{"compound": "amorphous InGaZnO4", "system": "O atom (bonded to 2 In and 1 Zn; 2.48 Å from the defect) at an O vacancy holding two H (charge +2; as one H on metal and a hydroxyl; the missing O was bonded to 2 In and 1 Ga; nearest metals Ga at 1.8 Å, In at 2.1 Å, In at 3.0 Å, Ga at 3.7 Å and Ga at 3.7 Å)", "method": "LAK on r2SCAN geometries", "remark": "such values missed their lab check; a learned potential made the glass", "oxygen-17 quadrupolar coupling C_Q [MHz]": 3.58}